According to HSE, a defect pair of a substitutional Au dopant and a substitutional S dopant in Si (elemental silicon) (charge +1, spin 1, about C3v symmetry, nucleus: Si with 4 Si at 2.35 to 2.36 Å, 7.7 Å from the atom with the most spin, mean of 6 alike) (remark: the ground state is unsure; the isotropic part lacks core polarization) has a ²⁹Si a_iso of -3.51 MHz and a silicon-29 dipolar hyperfine coupling constant (A∥ − A_iso)/2 of -1.04 MHz.

According to HSE06-D3//r2SCAN+rVV10, C2H4 adsorbed on Ge(100)-(2×1) with one OH and one H per dimer, all OH on the same side of the row (adsorbed as the whole molecule, 0.78 per square nanometre) (remark: not checked against measurements; at best metastable, as a reacted form is lower in r2SCAN+rVV10) has an adsorption energy E_ads (negative = exothermic) of -0.33 eV.

At the HSE06 ΔSCF on r2SCAN+rVV10 geometries level, a surface In atom (bonded to 4 O, and to Cl of the adsorbate; 1.6 Å below the adsorbate-free surface's top heavy atom) beside reacted HfCl4 (split into Cl3Hf (on In and O) and Cl (on In)) on hydroxylated bixbyite In2O3(111) substrate with 3.4 × 10¹⁴ bridging OH groups/cm² (adsorbed at a surface density of 0.56 × 10¹⁴ per cm²) (remark: its lab check passed, but had no case like this; other products may be lower) shows an In 3d5/2 chemical shift referenced to the substrate's own In 3d5/2 line of 0.54 eV.

According to r2SCAN+rVV10//rev-vdW-DF2, Hf(NH)Br3* → HfNBr3* + H* on Hf/N-terminated HfN(100) (remark: the same calculation in rev-vdW-DF2 missed its lab check) has a forward activation barrier from the adsorbed reactant of 1.81 eV.

At the r2SCAN ΔSCF level, an In atom (neighbours O at 2.07, 2.07, 2.20, 2.28, 2.28 and 2.53 Å; nearest metal In at 3.02 Å) in amorphous In-Ga oxide (In:Ga = 1:2) (defect-free, quenched sample 8) (remark: not checked against measurements; a learned potential made the glass) shows an In 3d BE shift vs. mean In BE of the defect-free film of 0.47 eV.

According to r2SCAN+rVV10, a non-defective Hf-O bond near the HfO2-on-Ge(001) interface (1.8 Å into the amorphous HfO2 from interface 1, the upper (001) face of Ge against HfO2, total charge 0, reaction: among the atoms of Hf-O + HF, a step that breaks O-Hf, O-Hf, O-Hf, O-Hf, Hf-O and O-H and forms O-Hf and O-H) (remark: one path at one site in one model; not checked against measurements) has an energy change from the isolated neutral site and gaseous HF to the initial state of -1.85 eV and a final-state energy on the reaction path, measured from the unreacted neutral site and isolated HF of -2.39 eV.

According to HISS, interstitial H in amorphous In-Ga-Sn oxide (In:Ga:Sn = 4:1:1) (remark: a learned potential made the glass; not checked against measurements; some of its traps are shallow in r2SCAN, and may ionise in a larger cell) has a standard deviation over samples of the +1/-1 transition level, between each charge's most stable site of 0.26 eV.

According to PBEsol on HSE06 geometries, interstitial H (charge +1; 3.4 Å into the amorphous SiO2 from the interface at the N face (000-1) of GaN; nearest its centre are H at 0.0 Å, O at 1.0 Å and Si at 2.3 Å) in a stack of SiO2 on the polar faces of GaN (remark: atoms' shifts narrowly missed their lab check; one small model of the interface) has a defect-induced initial-state O 1s CLS of a single atom at 1.0 Å from the centre of the defect of 3.13 eV, a defect-induced initial-state Si 2p CLS of a single atom at 2.3 Å from the centre of the defect of 1.57 eV, a defect-induced initial-state Ga 2p CLS of a single atom at 2.4 Å from the centre of the defect of 1.35 eV, a mean initial-state O 1s core-level shift (CLS) in binding energy due to the defect for 2 atoms at 2.5 Å from its centre of 0.75 eV, a defect-induced initial-state O 1s CLS of a single atom at 2.6 Å from the centre of the defect of 0.64 eV and a defect-induced initial-state O 1s CLS of a single atom at 2.8 Å from the centre of the defect of 0.89 eV.

At the r²SCAN level, interstitial H in amorphous In-Ga-Sn-Zn oxide (In:Ga:Sn:Zn = 2:1:1:2) (charge -1, with H bonded to Sn at 1.75 Å, In at 2.35 Å, and 2.59 Å from the nearest O) (remark: a learned potential made the glass; this method's wavenumbers just missed their lab check) shows a maximum harmonic vibrational wavenumber of H of 1746 cm⁻¹ and a Bader charge of H of -0.40 e.

At the r2SCAN on HSE06 geometries level, Co on Zr's site in monoclinic ZrO2 (space group P21/c) (charge 0, spin 5/2, about C1 symmetry, nucleus: O with 1 Co at 2.07 Å and 3 Zr at 2.16 to 2.28 Å, 2.07 Å from the atom with the most spin) shows a nuclear quadrupole coupling constant of ¹⁷O of -1.71 MHz and a Voronoi spin population of the atom of 0.138 electrons.

At the r²SCAN level, the (210) surface of SrO (space group Fm-3m) (16.2 Å slab, with a stepped cut in a cell of 5.16 × 11.54 Å) (remark: may depend on the slab's thickness; may be a surface state) shows an ionization energy from the highest occupied level of 3.70 eV.

At the r²SCAN level, oxygen vacancy with incorporated hydrogen near the interface between amorphous HfO2 and the amorphous InGaZnO4 beneath it (1.9 Å deep in a-HfO2, measured from interface 1) (remark: one site in one model; includes a wider rearrangement of the stack; a lower structure may be missing; the passivant doesn't stay bonded at the defect; not checked against measurements) shows an E_reaction (passivation, H2 reservoir) at E_F = E_midgap of amorphous InGaZnO4, negative for exothermic of -1.99 eV.

According to r²SCAN, Ag migration by the interstitial mechanism in Ti2AlN (space group P63/mmc) has a net atomic charge of Ag from Bader analysis, lowest-energy state of -2.67 e, a m_Ag, lowest-energy state of 0 μ_B, a relaxation volume in the lowest-energy state of 16.2 Å^3, a d_min(Ag-Al) in the lowest-energy configuration of 2.28 Å and a d_min(Ag-Ti) in the lowest-energy configuration of 2.82 Å.

According to binary-encounter-Bethe (BEB) theory on G0W0 levels//ωB97X-D3(BJ), gaseous SnF4(AsH3) (name: (arsine)tetrafluorotin) (remark: not checked against measurements) has a total electron-impact ionization cross section Q_ion(200 eV) of 10.5 Å², a total electron-impact ionization cross section Q_ion(500 eV) of 6.60 Å² and a total electron-impact ionization cross section Q_ion(1000 eV) of 4.12 Å².

At the ωB97M-V//ωB97X-D3(BJ) level, the protolysis of Rh(EtCp)(CO)2 with CH3SH in the gas phase, yielding Rh(CH3S)(CO)2 + EtCpH (EtCpH: 1-ethylcyclopentadiene) (remark: this method missed its lab check on activation energies; the saddle lies below the separated products; part of the path wasn't followed, so the barrier may be higher) shows a ΔH‡ (298 K, singlet path, vs. separated reactants) of 76.5 kJ/mol.

At the RPBE at r2SCAN's lattice level, the Li interstitial in ZnO (zinc monoxide) (charge +1, C3v symmetry, atom: the defect's Li, with 3 O and 6 Zn as neighbours) shows an ω_E (stiffest axis, all other atoms clamped) of 490 cm⁻¹.

At the r2SCAN ΔSCF on r2SCAN+rVV10 geometries level, a surface Cu atom (bonded to 8 Cu, and to O of the adsorbate; 0.1 Å above the adsorbate-free surface's top heavy atom) beside intact adsorbed H2O on clean Cu(100) (adsorbed at a surface density of 0.99 × 10¹⁴ per cm²) shows a binding energy of the Cu 2p3/2 photoemission line (zero at the Fermi level, calibrated using one measured line) of 932.33 eV, a Cu 2p3/2 chemical shift referenced to the substrate's own Cu 2p3/2 line of -0.47 eV, an initial-state Cu 2p3/2 chemical shift referenced to the substrate signal of -0.67 eV and a Cu 2p3/2 final-state shift vs. the substrate line of 0.20 eV.

At the HSE level, a defect pair of a vacancy on the Ge sublattice and the H interstitial in hexagonal germanium(IV) oxide (charge 0, spin 1/2, about C1 symmetry, nucleus: O with 2 Ge at 1.74 to 1.75 Å, 2.9 Å from the atom with the most spin) shows a smallest-magnitude principal value of the ¹⁷O hyperfine tensor of -5.52 MHz, a principal component of A(¹⁷O) with the second-largest magnitude of -5.54 MHz, an oxygen-17 hyperfine interaction tensor eigenvalue farthest from zero of -13.1 MHz and a core spin-polarisation contribution to A_iso(¹⁷O) of 1.72 MHz.

At the HSE level, oxygen interstitial near the heterointerface of an amorphous HfO2 film on amorphous InGa3Zn2O8 (d = 1.1 Å into a-InGa3Zn2O8 (interface 1), coordination 1 Hf + 1 O for charge +2 and 1 Ga + 1 Hf + 1 In for charge -2) (remark: one site in one model; this method missed its lab check; includes rebonding) shows a Franck–Condon (vertical) transition level from charge +2 to +1, above E_v of a-InGa3Zn2O8 of 3.66 eV, an ionic relaxation energy in charge state +1 after a vertical transition from charge state +2 of 2.31 eV and a configuration coordinate displacement ΔQ for the +2/+1 transition of 19.7 amu^½ Å.

According to r2SCAN+rVV10 with HSE06 band edges, the Cl interstitial in GaAlSb2 (space group P-4m2) (alloy with an ordered atomic arrangement) (remark: a lower state may be missing) has a highest stable defect charge state of 1 e and a lowest stable charge state of -1 e.

At the GGA-PBEsol level, Sb diffusing interstitially in bromellite (beryllium monoxide) (path: the lowest for long-range travel within one plane, charge -1) (remark: not checked against measurements) shows a diffusion energy barrier of 1.23 eV.

At the ωB97X-D3(BJ) level, gaseous SiH(CH2CH3)2(CH3) shows a μ of 0.62 D.

According to HISS, a vacancy on the Ti sublattice in tetragonal strontium titanium trioxide (total spin moment of 0 μB in the 0 charge state and 1 μB in the -1 charge state, with a metastable structure in the 0 charge state) (remark: a lower electronic state was found; one charge is never the lowest (negative U); depends on the cell's size; may include a distortion of the host itself; such values missed their lab check) has a vertical emission energy for radiative electron capture at charge state 0 of 2.19 eV and a vertical excitation energy from the VBM to the defect level, initial charge state 0 of 1.87 eV.

At the r2SCAN with semicore states level, an O atom (bonded to 3 Ga at 1.83 to 1.90 Å) in amorphous In-Ga mixed oxide with a molar In-to-Ga ratio of 1:5 (melt-quench model no. 4, without defects) (remark: such values missed their lab check; a learned potential made the glass) shows an oxygen-17 quadrupolar coupling C_Q of 5.92 MHz.